Computed values

tetragonal Ga2MnO2F4 (space group P4_2/mnm, tetragonal) was studied in r2SCAN, where its incompressibility equals 145 GPa. Within r²SCAN+rVV10, monoclinic InCdLiSe3 (space group Cm, monoclinic) is found to have an incompressibility of 40 GPa. Within r2SCAN, tetragonal Ga2Se5 (space group I4/m, tetragonal) is found to have an incompressibility of 24 GPa. Within r2SCAN, triclinic Mn13Ge2 (space group P-1, triclinic) is found to have an incompressibility of 80 GPa.